Computed values

[HSE06] orthorhombic MoCrO6 in Amm2, -1.5% biaxial strain in the (001) plane: calculated energy gap = 2.96 eV
[PBE] W4Ti in I4/m: calculated energy gap = 0.00 eV
[HSE06@PBE] rhombohedral ordered GaP0.875As0.125 in R3: calculated energy gap = 0.55 eV
[GW (G0W0@PBE)] zinc-blende GaAs in F-43m, -0.8% biaxial strain in the (001) plane: calculated energy gap = 0.65 eV; vs lab value: unstrained GaAs (zincblende, F-43m): band gap = 1.5 eV
[PBEsol] rhombohedral WMoCrN3 in R32: calculated energy gap = 0.00 eV
[HSE06@PBE] monoclinic GeSi11 in Cm, +2.4% biaxial strain in the (001) plane: calculated energy gap = 0.82 eV
[GW (G0W0@PBE)] BaTiO3 in Amm2: calculated energy gap = 3.64 eV; vs lab value: BaTiO3 (P4mm): band gap = 3.4 eV
[GW (G0W0@PBEsol)] tetragonal KLiSnN2 in P-4m2, -0.5% biaxial strain in the (100) plane: calculated energy gap = 1.31 eV